IrZr2 in I4/mcm, neutral Ir self-interstitial, supercell of 24 atoms, under zirconium-rich conditions by PET-OMAD-S (machine-learned potential) → defect formation enthalpy ΔHf 2.3 eV
ordered IrIn0.5Ga0.5 in P4/mmm by LDA (remark: doubtful: it includes the strain energy of another functional's geometry) → E_form -0.2 eV atom⁻¹
La3IrAu in Cmcm, neutral Ir vacancy, 30-atom cell, from the pure elements by PBEsol → defect formation enthalpy ΔHf 2.0 eV
Ru4NbHf5 in P4/mmm by PBEsol → volume per atom 17 Å³/atom
cubic triniobium tin, Sb on the Sn site, 1-in-8 replacement by OFR2 (remark: doubtful: it includes the strain energy of another functional's geometry) → ΔE_sub -0.5 eV
InGaPAs in Pm, neutral Ga vacancy (site 2 of 3), 24-atom cell by r²SCAN → average outward displacement of the defect's nearest neighbors -0.202 Å, greatest distance moved by any host atom 0.255 Å
ZrSnO4 in C2/c, (001) surface, 7.6 Å film by HSE06 → electron affinity χ 3.3 eV
H2P2ZrO6, sheet by PBEsol → ionization potential 6.6 eV